First-principles data

* bare Cu(110), surface Cu atom (bonded to 7 Cu, and to N of the adsorbate; 0.1 Å above the adsorbate-free surface's top heavy atom; one of 2 alike) beside the adsorbed product of the step SiMe3(NMe2) → SiMe3* + NMe2*, coverage 0.93 per nm²: PBEsol ΔSCF on r²SCAN+rVV10 geometries (remark: its lab check passed, but had no case like this; the product may have lower forms) Cu 2p3/2 binding energy (referenced to the Fermi level, calibrated to one measured line) 932.33 eV, ΔBE(Cu 2p3/2) vs. the substrate peak -0.48 eV